Computed values

Within MS-B86bl, rock-salt InN in Fm-3m (+3% uniaxial strain along [110], other dimensions held) is found to have a mean density of states in a window of roughly ±0.2 eV centred on EF of 0.092 states/eV per atom, a strain energy Es of 9.331 meV/atom and a uniaxial stress (+ tensile, − compressive) of 8.116 GPa.

Within BEEF-vdW, Sb3Se2 in R-3m, no. 166 is found to have a mean density of states in a window of roughly ±0.2 eV centred on EF of 0.641 states/eV per atom.

Ga3Ir2 in P-3m1, no. 164 was studied in LAK, where its mean density of states in a window of roughly ±0.2 eV centred on EF equals 0.478 states/eV per atom.

Within SCAN, Cu4SrP2 in R-3m, no. 166 is found to have a mean density of states in a window of roughly ±0.2 eV centred on EF of 0.203 states/eV per atom.

Au3PdHf2 in P4mm, no. 99 was studied in GGA-PBEsol, where its mean density of states in a window of roughly ±0.2 eV centred on EF equals 0.292 states/eV per atom, its shear modulus (VRH average) equals 69.42 GPa, its modulus of elasticity (Hill average) equals 184.8 GPa, its C11 equals 223.6 GPa, its C12 equals 174.9 GPa and its C13 equals 127.0 GPa.

Within HSEsol, Ti3Fe in Immm is found to have a mean density of states in a window of roughly ±0.2 eV centred on EF of 0.702 states/eV per atom and a mean Fermi speed of 2.799 10⁵ m/s.

Within r2SCAN meta-GGA, ZnNb2 in I4/mcm, no. 140 is found to have a mean density of states in a window of roughly ±0.2 eV centred on EF of 0.742 states/eV per atom, a polarization-averaged intraband plasma energy of 3.820 eV, a basal-plane Drude plasma energy ħω_p of 3.393 eV, a Drude plasma energy ħω_p along the c axis of 4.556 eV, a (ρλ)_avg over directions of 12.27 10⁻¹⁶ Ω m² and a basal-plane resistivity scaling figure of merit (ρ0λ) of 15.51 10⁻¹⁶ Ω m².

L12 TaCo3 in Pm-3m (+0.8% biaxial strain in the (111) plane) was studied in LAK, where its mean density of states in a window of roughly ±0.2 eV centred on EF equals 0.639 states/eV per atom, its mean Fermi speed equals 2.849 10⁵ m/s, its strain energy Es equals 2.627 meV/atom and its mean in-plane normal stress in the tension-positive convention equals 4.300 GPa.

Within DFT-LDA, NbSc2Si2 in P4/mbm, no. 127 is found to have a mean density of states in a window of roughly ±0.2 eV centred on EF of 0.741 states/eV per atom.

Ru2CaP2 in I4/mmm, no. 139 was studied in BEEF-vdW, where its mean density of states in a window of roughly ±0.2 eV centred on EF equals 0.280 states/eV per atom.

Within BEEF-vdW, CaAu2AgZn2 in P-3m1 is found to have a mean density of states in a window of roughly ±0.2 eV centred on EF of 0.386 states/eV per atom.

Within GGA-PBEsol, NiSr2P in Amm2, no. 38 is found to have a mean density of states in a window of roughly ±0.2 eV centred on EF of 0.734 states/eV per atom, a mean Fermi speed of 2.370 10⁵ m/s, a shear modulus (VRH average) of 22.27 GPa, a modulus of elasticity (Hill average) of 56.80 GPa, a polarization-averaged intraband plasma energy of 2.556 eV and a (ρλ)_avg over directions of 22.14 10⁻¹⁶ Ω m².

Within HSE06+D3(BJ), SnTiS3Se in Pm, no. 6 (pressure: 4 GPa) is found to have a mean density of states in a window of roughly ±0.2 eV centred on EF of 0.063 states/eV per atom.

Within HSE06 hybrid DFT, FrLiCuPo2 in I-4m2 is found to have a mean density of states in a window of roughly ±0.2 eV centred on EF of 0.336 states/eV per atom, a C11 of 20.86 GPa, a C12 of 23.76 GPa, a C13 of 15.16 GPa, a C33 of 31.64 GPa and a C44 of 14.74 GPa.

Pt2Si in I4/mmm (+1.2% biaxial strain in the (100) plane) was studied in BLYP, where its mean density of states in a window of roughly ±0.2 eV centred on EF equals 0.254 states/eV per atom, its mean Fermi speed equals 10.74 10⁵ m/s, its strain energy Es equals 1.714 meV/atom and its mean in-plane normal stress in the tension-positive convention equals 1.252 GPa.

Al3Ru2 in I4/mmm, no. 139 (uniaxial strain ε = +2% along [100]) was studied in r²SCAN+rVV10+SOC, where its mean density of states in a window of roughly ±0.2 eV centred on EF equals 0.244 states/eV per atom, its strain energy Es equals 4.499 meV/atom and its uniaxial stress (+ tensile, − compressive) equals 5.370 GPa.

Within GGA-PBEsol, W2NbC in Cmcm, no. 63 is found to have a mean density of states in a window of roughly ±0.2 eV centred on EF of 0.573 states/eV per atom, a shear modulus (VRH average) of 121.8 GPa, a modulus of elasticity (Hill average) of 322.8 GPa, a Poisson's ratio νH in the Hill approximation of 0.325, an isotropic aggregate VP of 5.628 km s⁻¹ and a polycrystalline transverse sound velocity of 2.863 km s⁻¹.

Within HSE06 hybrid DFT, EuB2 in I4/mmm (remark: not the ground state) is found to have a mean density of states in a window of roughly ±0.2 eV centred on EF of 0.308 states/eV per atom, a spin polarization near the Fermi level of -10.11 %, a C11 of 118.2 GPa, a C12 of 41.41 GPa, a C13 of 0.45 GPa and a C33 of 230.8 GPa.

HgSn2ZnTe4 in C2/m was studied in GGA-PBEsol, where its mean density of states in a window of roughly ±0.2 eV centred on EF equals 0.382 states/eV per atom.

Within optB88-vdW, hR24-WB3 is found to have a mean density of states in a window of roughly ±0.2 eV centred on EF of 0.105 states/eV per atom.

Within DFT-LDA, TaBS in R-3m is found to have a mean density of states in a window of roughly ±0.2 eV centred on EF of 0.176 states/eV per atom.

Within HSE06 hybrid DFT, Sn2Ge3 in Imma is found to have a mean density of states in a window of roughly ±0.2 eV centred on EF of 0.026 states/eV per atom.

Within r2SCAN meta-GGA, Cu4Si in I-42m, no. 121 is found to have a mean density of states in a window of roughly ±0.2 eV centred on EF of 0.153 states/eV per atom, a polarization-averaged intraband plasma energy of 4.005 eV, a basal-plane Drude plasma energy ħω_p of 3.885 eV, a Drude plasma energy ħω_p along the c axis of 4.235 eV, a (ρλ)_avg over directions of 23.42 10⁻¹⁶ Ω m² and a basal-plane resistivity scaling figure of merit (ρ0λ) of 24.59 10⁻¹⁶ Ω m².

Ni3Nb in P6_3/mmc, no. 194 was studied in OFR2, where its mean density of states in a window of roughly ±0.2 eV centred on EF equals 0.561 states/eV per atom.

Within r²SCAN+SOC, AlB in R3m, no. 160 is found to have a mean density of states in a window of roughly ±0.2 eV centred on EF of 0.175 states/eV per atom and a mean Fermi speed of 12.58 10⁵ m/s.

Within PBEsol+SOC, CrZnO3 in R-3, no. 148 is found to have a mean density of states in a window of roughly ±0.2 eV centred on EF of 0.600 states/eV per atom, a largest atomic spin magnetic moment of 2.012 Bohr magnetons and a maximum absolute m_orb over all atomic sites of 0.040 Bohr magnetons.

Al5Ag2 in C2/m, no. 12 (in the unit cell of Co2Al5) was studied in rMS-RPBEl, where its mean density of states in a window of roughly ±0.2 eV centred on EF equals 0.303 states/eV per atom.

GaMnO3 in P6_3/mmc, no. 194 (in the unit cell of NiGaO3) was studied in DFT-LDA, where its mean density of states in a window of roughly ±0.2 eV centred on EF equals 0.272 states/eV per atom, its spin polarization near the Fermi level equals 98.77 % and its largest atomic spin magnetic moment equals 3.668 Bohr magnetons.

Nb3Te2 in I4/mmm, no. 139 (+1% biaxial strain parallel to (001)) was studied in r²SCAN+D3(BJ), where its mean density of states in a window of roughly ±0.2 eV centred on EF equals 0.485 states/eV per atom, its strain energy Es equals 3.724 meV/atom and its mean in-plane normal stress in the tension-positive convention equals 2.626 GPa.

Within HSEsol, TaTi2Ge2Si4 in C222, no. 21 is found to have a mean density of states in a window of roughly ±0.2 eV centred on EF of 0.230 states/eV per atom.

Within r2SCAN meta-GGA, In3Rh2 in P-3m1, no. 164 (pressure: 4 GPa) is found to have a mean density of states in a window of roughly ±0.2 eV centred on EF of 0.596 states/eV per atom.

Within PBEsol+SOC, Ir2CoTa in I-4m2, no. 119 is found to have a mean density of states in a window of roughly ±0.2 eV centred on EF of 0.908 states/eV per atom.